Computed values

When SnGe2SiSe4S4 [P2] is calculated with LAK (remark: doubtful: it includes the strain energy of another functional's geometry), the alloy formation enthalpy from the P2 parent compounds SnGe$_2$SiSe$_8$ and SnGe$_2$SiS$_8$ is 6.288 meV atom⁻¹.